DFT results

r2SCAN meta-GGA run on monoclinic Tm₂O₂Te (C2/c) finished: E_f = -3.32 eV/atom
r2SCAN0 run on trigonal Ca₂BaBr₆ (P3̄1m) finished: E_f = -2.47 eV/atom